First-principles data

Task: estimate the DFT-PBEsol result for Bi2Se3 (R-3m) (at 2 GPa).
Answer: density of states within about 0.2 eV of the Fermi energy 0.257 states/eV per atom

Task: estimate the DFT-r2SCAN result for Hg2PbBi5 (Cm, monoclinic) ((010)-plane biaxial strain: +2.4%, cell clamped out of plane).
Answer: density of states within about 0.2 eV of the Fermi energy 0.468 states/eV per atom

Task: estimate the DFT-HSE06 result for MgMnSi (P4/nmm, tetragonal) (uniaxial [001] strain of +2.4%, laterally clamped).
Answer: density of states within about 0.2 eV of the Fermi energy 0.294 states/eV per atom, degree of spin polarisation around EF 7.58 % and maximum site-projected spin moment 3.389 Bohr magnetons

Q: What does DFT-HSE06 give for Pt2CuAl4 (R-3m, rhombohedral)?
A: The density of states within about 0.2 eV of the Fermi energy is 0.254 states/eV per atom.

Task: estimate the DFT-PBEsol result for Ir4Al5 (P-1) (remark: doubtful: it relaxed to a cell whose proportions differ from the given one's by over 8%).
Answer: density of states within about 0.2 eV of the Fermi energy 0.296 states/eV per atom

Task: estimate the DFT-r2SCAN result for Ni2CuSn (P4/mmm, tetragonal).
Answer: density of states within about 0.2 eV of the Fermi energy 0.514 states/eV per atom, mean Fermi speed 4.935 10⁵ m/s and energy relative to the Fm-3m phase 26.47 meV/atom

Q: What does DFT-PBEsol give for HfMgTi2As2 (I4mm, tetragonal) (remark: doubtful: the average over energy may be far from the value at the Fermi level itself, and can even change the other way)?
A: The density of states within about 0.2 eV of the Fermi energy is 0.969 states/eV per atom.

Task: estimate the DFT-r2SCAN result for rutile RuO2 (+4.5% shear, axes [100] and [001]).
Answer: density of states within about 0.2 eV of the Fermi energy 0.510 states/eV per atom, E_strained − E_unstrained 8.012 meV/atom and σ_shear 5.471 GPa

Task: estimate the DFT (LDA) result for ZrCoNi2Al4 (P4/mmm, tetragonal).
Answer: density of states within about 0.2 eV of the Fermi energy 0.544 states/eV per atom

Task: estimate the DFT-HSE06 result for CaMg2La (Fm-3m, cubic).
Answer: density of states within about 0.2 eV of the Fermi energy 0.727 states/eV per atom and mean Fermi speed 4.736 10⁵ m/s

Task: estimate the DFT-PBEsol result for CaMgSb (I4/mmm, tetragonal) (under uniaxial strain of -3% in the [001] direction).
Answer: density of states within about 0.2 eV of the Fermi energy 0.261 states/eV per atom, E_strained − E_unstrained 7.460 meV/atom and σ (uniaxial, tension positive) -3.086 GPa

Task: estimate the WC result for La2NAs (P4/nmm, tetragonal).
Answer: density of states within about 0.2 eV of the Fermi energy 0.148 states/eV per atom